Computed values

YBiSc2(BO3)4 (R-3) by DFT (r2SCAN) -> V/N 11.2 Å3/atom
LiZr7Zn8 (P4/mmm) by DFT (r2SCAN) -> V/N 18.0 Å3/atom
LaPd4AuSi (P4/mmm) by DFT (r2SCAN) -> V/N 17.8 Å3/atom
LiSn2O3(OH)3 (Pnma) by r2SCAN+rVV10 -> V/N 9.3 Å3/atom